PBEsol on HSE06 geometries predicts that the Sn–H complex (Sn_Ga–H_i) in GaN (charge +1, spin 1/2, about Cs symmetry, nucleus: Ga with 4 N at 1.93 to 1.95 Å, 3.27 Å from the atom with the most spin, mean of 2 alike) (remark: this charge is never the stable one) has a C_Q(⁶⁹Ga) of 8.50 MHz and an integrated spin magnetization in the atom's Voronoi volume of 0.008 electrons.